Simulation summary

LaAc2O4Br (space group P4/mmm, no. 123) by r2SCAN+rVV10 -> density ρ 7.33 g cm⁻³, cohesive energy of the solid 6.61 eV/atom
LaFeGe3 (space group I4mm, no. 107) by DFT (r2SCAN) -> density ρ 7.13 g cm⁻³, decomposition energy ΔE_d (compound minus competing phases) 29 meV per atom, cohesive energy of the solid 4.49 eV/atom, N(E_F) 0.32 per eV per atom
Zr3ON3Br (space group Cmcm, no. 63) by r2SCAN+rVV10 -> density ρ 5.66 g cm⁻³, cohesive energy of the solid 6.77 eV/atom
LiNi2Ga (space group Fm-3m, no. 225) by DFT (r2SCAN) -> density ρ 7.23 g cm⁻³, cohesive energy of the solid 3.74 eV/atom, N(E_F) 0.34 per eV per atom
BeCr2O7 (space group P42/m) by r2SCAN+U -> density ρ 1.50 g cm⁻³, decomposition energy ΔE_d (compound minus competing phases) 55 meV per atom
Pb2SnF6 (space group P2_1, no. 4) by DFT-PBEsol -> density ρ 7.04 g cm⁻³
TaReB (space group Pmma) by DFT-PBE -> density ρ 16.56 g cm⁻³, decomposition energy ΔE_d (compound minus competing phases) 13 meV per atom, cohesive energy of the solid 7.98 eV/atom, N(E_F) 0.39 per eV per atom
BaFe2O4 (space group C2/c, no. 15) by DFT (r2SCAN) -> density ρ 4.76 g cm⁻³, cohesive energy of the solid 5.34 eV/atom; vs experiment: BaFe2O4 (hexagonal, P63/mmc): density = 4.78 g/cm³ (298 K, X-ray)
Ir2MnAl (space group R-3m, no. 166) by DFT (r2SCAN) -> density ρ 14.14 g cm⁻³, decomposition energy ΔE_d (compound minus competing phases) 6 meV per atom, cohesive energy of the solid 6.03 eV/atom, N(E_F) 0.23 per eV per atom
Tl2AuAsSe4 (space group I-42m, no. 121) by r2SCAN+rVV10 -> density ρ 7.81 g cm⁻³, cohesive energy of the solid 2.96 eV/atom
Na2ZnO2 (space group Ibam, no. 72) by r2SCAN+U -> density ρ 3.64 g cm⁻³, decomposition energy ΔE_d (compound minus competing phases) 30 meV per atom
LaRuGe (space group P4/nmm, no. 129) by DFT (r2SCAN) -> density ρ 7.80 g cm⁻³, decomposition energy ΔE_d (compound minus competing phases) -23 meV per atom, cohesive energy of the solid 5.45 eV/atom, N(E_F) 0.81 per eV per atom